Simulation summary

Calculations on C2F6O3 (P-1) (P = 3 GPa) with r²SCAN+D3(BJ) (remark: without LO-TO splitting) yield a highest optical phonon frequency at Γ of 1293 cm^-1.